Calculated properties

We ran PBEsol on K2AgP in Cmcm and found that its highest Γ-point phonon frequency of the simulation cell is 301.8 cm^-1.

When C2 Hf3 N6 Nb5 in Amm2 is calculated with PET-MAD-S 1.6 (machine-learned potential), the highest Γ-point phonon frequency of the simulation cell is 645.5 cm^-1.

We ran GFN1-xTB (tight binding) on zinc-blende germanium carbide and found that its highest Γ-point phonon frequency of the simulation cell is 665.0 cm^-1 and its enthalpy of mixing ΔH_mix with respect to pure Fd-3m germanium and Fd-3m carbon is 1050 meV per atom.

We ran PBEsol on an ultrathin sheet of aluminium nitride (AlN) and found that its highest Γ-point phonon frequency of the simulation cell is 911.9 cm^-1.